monoclinic HfO2 (space group P21/c), C on O's site, on the O site with 3 Hf neighbours at a mean 2.08 Å, net spin 1 μB at charge +3 and 0 μB at charge +2 by r²SCAN (remark: it has rearranged away from the named sites; one charge is never the lowest (negative U); the spin is unsure; such values missed their lab check) => relaxation energy (charge +3, from the geometry of charge +2) 1.14 eV, Huang Rhys factor (charge +3, from the geometry of charge +2) 26, effective phonon energy (charge +3, along the +3/+2 configuration coordinate) 37 meV, relaxation energy (charge +2, from the geometry of charge +3) 1.05 eV, Huang Rhys factor (charge +2, from the geometry of charge +3) 26, effective phonon energy (charge +2, along the +3/+2 configuration coordinate) 35 meV
alpha-quartz SiO$_{2}$, Se$_{\mathrm{O}}$, N↑ − N↓ equivalent to 2 μB at q = +2 and 1 μB at q = +1, higher-lying local minimum at q = +2 by DD-r2SCAN (remark: such values missed their lab check) => relaxation energy (charge +2, from the geometry of charge +1) 2.70 eV, relaxation energy (charge +1, from the geometry of charge +2) 1.71 eV
β-Si$_{3}$N$_{4}$ (space group P6$_{3}$/m, no. 176), Ti$_{\mathrm{Si}}$, spin-polarized, total moment 0 μB at charge state 0 and 1 μB at charge state -1 by HISS (remark: such values missed their lab check) => relaxation energy (charge 0, from the geometry of charge -1) 0.85 eV, Huang Rhys factor (charge 0, from the geometry of charge -1) 10, effective phonon energy (charge 0, along the 0/-1 configuration coordinate) 77 meV, relaxation energy (charge -1, from the geometry of charge 0) 0.85 eV, Huang Rhys factor (charge -1, from the geometry of charge 0) 10, effective phonon energy (charge -1, along the 0/-1 configuration coordinate) 73 meV